Computed values

At the r2SCAN+rVV10 level, the reaction Si-Si + HCl → Si-Cl + H-Si of one molecule with one Si-Si bond in amorphous SiOₓ with x = 1.75 (modelled as Si40O70) (at one 2.3 Å bond picked for a low product, with the attacked Si bonded to 3 O and 1 Si, and the leaving Si to 3 O and 1 Si at angles of 110°, 110° and 111° to the bond, with the molecule beside it, before it reacts) (remark: the glass is a bond-switching model) shows a distance from the attacked Si to the leaving Si of 2.29 Å, a distance from the attacked Si to the molecule's Cl of 4.49 Å, a distance from the molecule's Cl to the transferred H of 1.29 Å and a distance from the leaving Si to the transferred H of 3.24 Å.